Calculated properties

DFT (PBEsol) predicts that GaAl2PAs2 (P3m1) (-1% uniaxial strain along [0001]) has a static dielectric constant κ of 12.3.

PET-OMat-S (machine-learned potential) gives SnSi₅Ge₆ (P3m1) a ΔHf of 0.07 eV/atom.

DFT (PBEsol) gives CuPt-ordered InGaAs2 (R3m) (+3.6% biaxial strain in the (0001) plane) (remark: without LO-TO splitting) a highest optical phonon frequency at Γ of 245 cm-1.

rev-vdW-DF2 predicts that Sr2Sn2As3Cl3 (Cm) (-0.75% biaxial strain in the (100) plane) has a volume per atom of 27.5 Å³ per atom.

r2SCAN meta-GGA predicts that intermetallic MgNb₃ (Pm3̄m) has a D(E) averaged from about 0.2 eV below to about 0.2 eV above EF of 1.292 states/eV per atom.

DFT (PBEsol) gives Ru₂SnSeS₂ (Pc) (+3% uniaxial deformation along [010]) a strain energy of 11.54 meV per atom and an applied uniaxial stress (σ > 0 for tension) of 7.067 GPa.

RPBE predicts that the tin silicide SnSi₃ (R3m) (+3% strain along [0001], no Poisson relaxation) has a strain energy of 9.746 meV per atom and an applied uniaxial stress (σ > 0 for tension) of 4.087 GPa.

r2SCAN meta-GGA predicts that the tungsten molybdenum nitride WMo₃N₂ (C2/m) (+2% (010) biaxial strain) has a first-shell N bond distance (max.) of 2.175 Å and an out-of-plane strain ε⊥ for the (010) orientation of -1.149 %.